Simulation summary

triclinic C7H8N2O3S (P-1, No. 2) by r2SCAN+rVV10 -> energy separation ΔE to the next valence band 0.05 eV